Simulation summary

Q: What does PBEsol give for neutral antisite vanadium on the Mo sublattice (next to 8 Mo) in Mo6V (R-3m) (28-atom host supercell)?
A: The density of states within about 0.4 eV of the Fermi energy is 0.556 states/eV per atom.

Task: estimate the optPBE-vdW result for Ga substituting for Zn (3-fold site) in Sr2PdZn5 (P21/m) (1 in 20) (remark: doubtful: it includes the strain energy of another functional's geometry).
Answer: ΔE_sub -0.24 eV

Q: What does HSE06 give for the neutral Ca vacancy (VCa) (next to 2 Ag, 6 Ca and 6 Pd) in AgCa6Pd5 (Cmmm) (36-atom host supercell)?
A: The density of states within about 0.4 eV of the Fermi energy is 0.316 states/eV per atom.

Task: estimate the DSH result for neutral antisite Te on the Hg sublattice (TeHg) in HgKNaTe2 (I-4m2) (25-atom host supercell).
Answer: calculated largest spacing between adjacent energy levels near the Fermi level 1.735 eV and calculated highest occupied to lowest unoccupied eigenvalue gap 1.735 eV

Q: What does optB86b-vdW give for Si substituting for S in PtS (P42/mmc) (1 in 16) (remark: doubtful: the moment doesn't fit the electron count, so bands are partly filled on this k-mesh)?
A: The cell spin magnetic moment is 0.716 μ_B and the maximum site-projected spin moment is 0.052 μ_B.

Task: estimate the BEEF-vdW result for neutral antisite Ge on the Cu sublattice (GeCu) in CaCoCuGe2 (I-4m2) (25-atom host supercell).
Answer: density of states within about 0.4 eV of the Fermi energy 0.651 states/eV per atom, spin polarization P close to the Fermi level -15.13 % and maximum site-projected spin moment 0.557 μ_B

Task: estimate the HSE06 result for a Sb-on-Te substitution (SbTe) (site 3 of 3) in HfS2SnTe2 (Cm) (1/12 substitution) (remark: doubtful: the average over energy may be far from the value at the Fermi level itself, and can even change the other way).
Answer: density of states within about 0.4 eV of the Fermi energy 0.161 states/eV per atom

Q: What does r2SCAN+D3(BJ)-ATM give for a Re-on-Ge substitution (ReGe) (site 1 of 3) in triclinic CaGe2O5 (1/8 substitution)?
A: The ΔE_sub is 1.41 eV.

Q: What does r²SCAN give for a neutral H interstitial (H_i) in AlAu6La2 (P-3m1) (27-atom host supercell)?
A: The maximum host-atom displacement is 0.237 Å.

Task: estimate the PBEsol result for neutral antisite S on the Se sublattice (SSe) (site 4 of 4) in Ge2SSe2Sn (P1) (36-atom cell, μi = μi(pure element)).
Answer: energy of formation -0.01 eV

Q: What does PET-OMat-S (machine-learned potential) give for the neutral In vacancy (VIn) in AgGe2In3Y3 (P31m) (27-atom cell, μi = μi(pure element))?
A: The energy of formation is 0.70 eV.

Q: What does r2SCAN+SOC give for a Ga-on-Sb substitution (GaSb) in Au3Sb2 (R-3m) (1/14 substitution)?
A: The density of states within about 0.4 eV of the Fermi energy is 0.429 states/eV per atom.

Q: What does LDA give for Mg4SSe4Zn (P1)?
A: The alloy formation enthalpy from the I-4 parent compounds Zn5SSe4 and Mg5SSe4 is 7.430 meV/atom.

Task: estimate the HSE06 result for Br6IrNaRb2 (P-3m1).
Answer: cell parameter a 7.529 Å, cell parameter along the c axis 7.126 Å, density ρ 4.109 g/cm³, average nearest-neighbor distance 2.752 Å and minimum nearest-neighbour distance 2.503 Å

Task: estimate the vdW-DF3-opt1 result for a Se-on-S substitution (SeS) in MgS4Zn3 (I-42m) (1/16 substitution) (remark: doubtful: it includes the strain energy of another functional's geometry).
Answer: ΔE_sub 0.56 eV

Q: What does DD-RSH-CAM give for a Ge-on-P substitution (GeP) (site 1 of 4) in orthorhombic P2Si (Pnma) (1/32 substitution)?
A: The calculated highest occupied to lowest unoccupied eigenvalue gap is 0.872 eV, the cell spin magnetic moment is 1 μ_B and the maximum site-projected spin moment is 0.243 μ_B.